Simulation summary

According to transition-state theory on HSE06-D3(BJ)//r²SCAN+rVV10, MoCl5 adsorbed on a full inhibitor layer of acetylacetone (enol) (bound by Hacac + OH* → C5H7O2* + H2O; 3.6 per nm²) on amorphous Al2O3 with 7.2 OH/nm² (1.11 nm² supercell, gas pressure 10 Pa) (remark: not checked against measurements; one patch of a glass that a learned potential made; the adsorbed precursor is ionized, so this holds only at about one per cell; the slab has a lower form; with estimated vibrations) has a log10 of the fractional coverage of physisorbed or chemisorbed intact molecules in equilibrium with the gas at 400 °C, not counting reactions of -6.3. According to transition-state theory on r²SCAN+rVV10, MoO2Cl2 adsorbed on a full inhibitor layer of acetic acid (bound by AcOH → C2H3O2* + ½ H2; 7.6 per nm²), less one molecule per cell, on bare Ru(0001) (1.57 nm² cell, gas at 10 Pa) (remark: not checked against measurements; the adsorbed precursor is ionized, so this holds only at about one per cell; with estimated vibrations) has a log10 of the fractional coverage of physisorbed or chemisorbed intact molecules in equilibrium with the gas at 400 °C, not counting reactions of -8.2. At the transition-state theory on r²SCAN+rVV10 level, (benzene)(1,3-cyclohexadiene)ruthenium adsorbed on a full inhibitor layer of acetic acid (bound by AcOH + NH2* → C2H3O2* + NH3; 4.3 per nm²) on a-Si3N4 slab terminated by NH2 (4.3 nm⁻²) and NH (4.3 nm⁻²) (1.16 nm² supercell, gas pressure 10 Pa) (remark: not checked against measurements; one patch of a glass that a learned potential made; the slab has a lower form; with estimated vibrations) shows a log10 of the fractional coverage of physisorbed or chemisorbed intact molecules in equilibrium with the gas at 250 °C, not counting reactions of -7.1. According to transition-state theory on optB88-vdW//r²SCAN+rVV10, MoCl5 adsorbed on a full inhibitor layer of butyl(dimethylamino)dimethylsilane (bound by SiMe2(nBu)(NMe2) → SiC8H20N* + ½ H2; 2.0 per nm²), less one molecule per cell, on Mo (110), bare (1.54 nm² supercell, gas pressure 10 Pa) (remark: not checked against measurements; with estimated vibrations) has a log10 of the fractional coverage of physisorbed or chemisorbed intact molecules in equilibrium with the gas at 400 °C, not counting reactions of 0.0.